Calculated properties

Task: estimate the GW (G₀W₀@r2SCAN) result for CaMg<sub>2</sub>S<sub>3</sub> (P-3m1).
Answer: computed band gap 4.89 eV

Task: estimate the DFT-HSE06 result for NaCuCd<sub>2</sub>F<sub>8</sub> (Cmmm).
Answer: computed band gap 3.26 eV

Q: What does r2SCAN+U+rVV10 give for TlCo<sub>2</sub>SbCl<sub>8</sub> (C2/m)?
A: The computed band gap is 2.77 eV.

Task: estimate the DFT-HSE06 result for K3Ag3Ta2Se8 (C2/c).
Answer: computed band gap 2.68 eV

Task: estimate the DFT-HSE06 result for SrNiRu<sub>2</sub>O<sub>8</sub> (C2/m).
Answer: computed band gap 2.13 eV

Task: estimate the r2SCAN+rVV10 result for RbSrVSe4 (No. 11).
Answer: computed band gap 1.23 eV

Q: What does DFT-r2SCAN give for SrMg<sub>5</sub>Zn<sub>3</sub> (Cmcm)?
A: The computed band gap is 0.00 eV.

Q: What does GW (G₀W₀@r2SCAN) give for spinel zinc chromite?
A: The computed band gap is 3.94 eV.

Task: estimate the r2SCAN+rVV10 result for C<sub>24</sub>H<sub>20</sub>N<sub>2</sub>O<sub>12</sub> (P-1).
Answer: computed band gap 2.83 eV

Task: estimate the r2SCAN+rVV10 result for Cs<sub>2</sub>Ag<sub>2</sub>SrBr<sub>6</sub> (C2/m).
Answer: computed band gap 3.04 eV

Task: estimate the DFT-HSE06 result for Na<sub>2</sub>NiPuO<sub>6</sub> (P2<sub>1</sub>/c).
Answer: computed band gap 1.33 eV

Task: estimate the r2SCAN+rVV10 result for C<sub>5</sub>H<sub>16</sub>N<sub>2</sub>O<sub>11</sub>S<sub>2</sub>U (P-1).
Answer: computed band gap 2.44 eV

Q: What does DFT-HSE06 give for AgBiSBr<sub>2</sub> (Cmcm)?
A: The computed band gap is 1.35 eV.

Q: What does DFT-HSE06 give for Ag<sub>2</sub>RhF<sub>6</sub> (P2<sub>1</sub>/c)?
A: The computed band gap is 0.68 eV.

Q: What does r2SCAN+rVV10 give for Rb<sub>2</sub>Yb<sub>2</sub>SbAs (P4mm)?
A: The computed band gap is 0.21 eV.

Q: What does DFT-HSE06 give for CuGaTe<sub>4</sub>Cl<sub>4</sub> (P2<sub>1</sub>/c)?
A: The computed band gap is 1.43 eV.

Task: estimate the DFT-HSE06 result for Ga<sub>2</sub>AlAsSe<sub>3</sub> (Cm).
Answer: computed band gap 1.38 eV

Q: What does DFT-HSE06 give for NiAsO<sub>4</sub>·H<sub>2</sub>O (C2/c)?
A: The computed band gap is 2.45 eV.

Q: What does DFT-HSE06 give for RaY2PdO5 (No. 127)?
A: The computed band gap is 3.80 eV.

Task: estimate the DFT-r2SCAN result for La<sub>2</sub>PdGe<sub>3</sub> (Fmmm).
Answer: computed band gap 0.00 eV

Q: What does DFT-HSE06 give for C<sub>34</sub>H<sub>32</sub>N<sub>4</sub>O<sub>8</sub>Zn<sub>2</sub> (P-1)?
A: The computed band gap is 4.21 eV.

Q: What does DFT-HSE06 give for Sr2Rh4Sn3Ge (P-4m2)?
A: The computed band gap is 0.00 eV.

Task: estimate the DFT-HSE06 result for CaEuH2Br2 (P4mm).
Answer: computed band gap 2.77 eV

Q: What does DFT-HSE06 give for KLaAu<sub>2</sub>Bi<sub>2</sub> (P-3m1)?
A: The computed band gap is 0.00 eV.

Task: estimate the DFT-HSE06 result for AgGaGeTe4 (I-4).
Answer: computed band gap 1.15 eV

Q: What does DFT-HSE06 give for Na<sub>2</sub>NpSe<sub>3</sub> (C2/m)?
A: The computed band gap is 2.27 eV.

Q: What does DFT-HSE06 give for NaNdP<sub>2</sub>S<sub>6</sub> (P-1) (remark: 4f levels left out)?
A: The computed band gap is 3.58 eV.

Q: What does DFT-HSE06 give for Hf<sub>2</sub>TiRh<sub>4</sub>As<sub>4</sub> (Pm)?
A: The computed band gap is 0.00 eV.

Task: estimate the DFT-HSE06 result for LaMnInSe<sub>3</sub> (Pnma).
Answer: computed band gap 1.84 eV

Q: What does DFT-HSE06 give for Y3Rh9Sn3P2 (P-62m)?
A: The computed band gap is 0.00 eV.

Q: What does DFT-HSE06 give for Cs<sub>3</sub>LiTh<sub>2</sub>S<sub>6</sub> (C2/m)?
A: The computed band gap is 3.58 eV.

Task: estimate the DFT-HSE06 result for RuOF2 (Immm).
Answer: computed band gap 2.22 eV